When W$_{2}$Nb$_{2}$Se$_{3}$Te$_{5}$ (space group P3m1) is calculated with rev-vdW-DF2, the formation energy is -0.40 eV/atom. When Sn$_{2}$C$_{3}$Si$_{3}$ (space group R3m) is calculated with SCAN (remark: doubtful: it includes the strain energy of another functional's geometry), the formation energy is 1.18 eV/atom. When SrAl$_{2}$HfO$_{6}$ (space group R32) is calculated with SCAN (remark: doubtful: it includes the strain energy of another functional's geometry), the formation energy is -3.37 eV/atom. We ran PET-OMat-S (machine-learned potential) on W$_{5}$Mo (space group Cmmm) and found that its formation energy is 0.00 eV/atom.